Computed values

Formula	Space group	Case	Functional	Remark	Result
AlHfCr2N4	#10	-	revPBE	-	density of states within about 0.2 eV of the Fermi level 0.191 states/eV per atom; spin polarisation near the Fermi level -49.33 %; largest spin moment on one atom 2.546 μB
tetragonal Fe2BaAs2	-	-0.8% uniaxial strain parallel to [001]	r2SCAN+SOC	-	density of states within about 0.2 eV of the Fermi level 0.571 states/eV per atom
MnFe2	#164	-	LDA (VWN)	not the ground state	density of states within about 0.2 eV of the Fermi level 1.637 states/eV per atom; mean Fermi velocity 2.937 10⁵ m/s; largest spin moment on one atom 0.000 μB
WNbO4	#65	under biaxial strain of -1.6% in the (100) plane	GGA-PBE	-	density of states within about 0.2 eV of the Fermi level 0.485 states/eV per atom; energy relative to the unstrained cell 11.60 meV/atom; mean in-plane stress, positive in tension -10.68 GPa